Formula & Case & Method & Remark & Result \\
\hline
neutral Sc atom interacting with a neutral Re atom in vacuum & lowest state found, impact parameter b = 0, vs. Ecm & scalar-relativistic MP2 & not checked against measurements; lacks spin-orbit coupling, which matters here; less sure, as one determinant describes the pair poorly; far from CCSD(T), as second order isn't enough & distance of closest approach (at 1 eV) 1.608 Å \\
non-crystalline In–Ga–Zn oxide with [In]:[Ga]:[Zn] = 5:1:6 & O atom (bonded to 1 In and 3 Zn; 3.87 Å from the defect) at an O vacancy holding two H (charge +2; as one H on metal and a hydroxyl; the missing O was bonded to 2 In and 1 Ga; nearest metals Ga at 1.7 Å, In at 2.1 Å, Zn at 3.2 Å, In at 3.3 Å and Zn at 3.4 Å) & DFT (r2SCAN) & not checked against measurements; a learned potential made the glass; without the cell's charged background, about 0.2 eV higher per unit of positive charge; with the core hole its sign may differ & initial-state O 1s binding-energy shift (relative to its element's mean in the defect-free film) 0.06 eV; initial-state O 1s binding-energy shift (relative to the same atom without the defect) 0.02 eV \\
Ge(001)-(2×1):H at an in-plane strain of −1.5% & reaction H* + H* → H2(g) (recombinative desorption; both atoms leave one Ge atom) with both atoms from the first of two neighbouring top atoms that aren't dimerised (GeH-H and GeH-H), 2.48 nm² surface cell & HSE06-D3(BJ)//r2SCAN+rVV10 & not checked against measurements; includes a rearrangement after desorption & desorption energy of the gaseous product -0.08 eV \\
tungsten substituted on the hafnium site at the 180° domain wall on (010) in ferroelectric Pca2_1 Hf₀.₅Zr₀.₅O₂ & wall propagation by O passage through the cation plane, tetragonal mode flipped with zero polar-layer shift (local Pbca stacking), (001)-layered cations, defect charge +2, located at (0, 0, 0) of the nonpolar prototype cell, areal defect density 1/(53 Å²) & r2SCAN on r2SCAN+rVV10 geometries & not checked against measurements; uncorrected for its images' field, which can attract the wall & barrier for the wall to step through the defect (easier direction) 0.891 eV; barrier for the wall to step through the defect (harder direction) 0.941 eV; highest overall climb for the wall to pass the defect (easier direction) 1.096 eV; highest overall climb for the wall to pass the defect (harder direction) 1.096 eV \\
C/IrSi(011), Si-terminated, axes b < a < c & surface cell area 1.57 nm² & r2SCAN+rVV10//rev-vdW-DF2 & not checked against measurements & mean formation energy per adsorbate (0.6 per nm², against CH4(g) and H2(g)) 2.96 eV; mean formation energy per adsorbate (2.5 per nm², against CH4(g) and H2(g)) 2.92 eV \\
gas-phase reaction AlEt3(SMe2) → AlEt3 + Me2S & - & ωB97M-V//PBE0-D3(BJ) & this method missed its lab check & bond dissociation enthalpy at 298 K 73.8 kJ/mol; Gibbs energy of reaction at 298 K and 1 bar 24 kJ/mol; Gibbs energy of reaction at 500 K and 1 bar -10 kJ/mol; Gibbs energy of reaction at 700 K and 1 bar -43 kJ/mol \\
native oxide of molybdenum, modeled as amorphous MoO₃ with 4.1 OH per nm² & tricarbonyl(1,3-cyclohexadiene)ruthenium adsorbed, 1.46 nm² supercell & transition-state theory on rev-vdW-DF2//r2SCAN+rVV10 & not checked against measurements; an electron probably moves on adsorption; one patch of a glass that a learned potential made & Arrhenius activation energy of molecular desorption (250 °C) 0.78 eV; log10 of the rate constant of molecular desorption in s⁻¹ (150 °C) 8.9; log10 of the rate constant of molecular desorption in s⁻¹ (250 °C) 10.7; log10 of the rate constant of molecular desorption in s⁻¹ (350 °C) 11.9; log10 of the rate constant of molecular desorption in s⁻¹ (450 °C) 12.7 \\
amorphous Si3N4 with 4.3 NH2 and 4.3 NH per nm² & (cyclopentadienyl)tris(dimethylamido)hafnium adsorbed on a full inhibitor layer of 1,2,4-triazole (bound by triazole + NH2* → C2H2N3* + NH3; 3.4 per nm²), 1.16 nm² cell & transition-state theory on optB88-vdW//r2SCAN+rVV10 & not checked against measurements; one patch of a glass that a learned potential made; the slab has a lower form; with estimated vibrations & log10 of the rate constant of molecular desorption in s⁻¹ (150 °C) 9.1; log10 of the rate constant of molecular desorption in s⁻¹ (250 °C) 11.3; log10 of the rate constant of molecular desorption in s⁻¹ (350 °C) 12.8 \\